Simulation summary

Within r²SCAN+rVV10, a zero-bias MIM junction of FE Hf0.5Zr0.5O2(001) (Pca2_1) with Ru(0001) on both sides (8 cation planes thick, ordered alloy, hcp Ru strained to fit the film, abrupt single-domain model, polarization counted from cubic fluorite, polarized from bottom to top, with one O moved from the film's outermost layer into the electrode at the bottom interface, one per 79 Å², neutral cell, planes counted from the interface that the polarization points away from) (remark: not checked against measurements; the electrode is strained by up to 5.9%) is found to have a defect-induced band shift relative to the Fermi level in cation plane 7 of -0.01 eV and a defect-induced band shift relative to the Fermi level in cation plane 8 of 0.01 eV. the Al(111)/w-Al0.67Sc0.33N(0001)/Al(111) capacitor in short circuit (8 cation planes thick, ordered alloy with zigzag chains of the rarer cation, fcc Al strained to fit the film, abrupt single-domain model, polarized from bottom to top, with one N vacancy in the layer of cation plane 7 from the bottom, one per 55 Å², neutral cell, planes counted from the interface that the polarization points away from) was studied in r²SCAN+rVV10 (remark: not checked against measurements; an electrode reconstructed), where its defect-induced band shift relative to the Fermi level in cation plane 7 equals -0.64 eV and its defect-induced band shift relative to the Fermi level in cation plane 8 equals -0.16 eV. Within r²SCAN+rVV10, a shorted metal-insulator-metal capacitor with NiAl(110) electrodes and a wurtzite AlN(0001) dielectric (8 cation planes thick, CsCl-type NiAl strained to fit the film, abrupt single-domain model, polarized from bottom to top, with one N moved from the film's outermost layer into the electrode at the bottom interface, one per 42 Å², neutral cell, planes counted from the interface that the polarization points away from) (remark: not checked against measurements; the electrode is strained by up to 6.0%; an electrode reconstructed) is found to have a defect-induced band shift relative to the Fermi level in cation plane 7 of 0.04 eV and a defect-induced band shift relative to the Fermi level in cation plane 8 of 0.02 eV.